First-principles data

With r2SCAN, we obtain for FrCs3H4O4 (space group P1, No. 1) (P1 order with 40% unlike pairs) an energy per atom referenced to the P1-ordered phase with 50% unlike pairs of -0.239 meV atom⁻¹.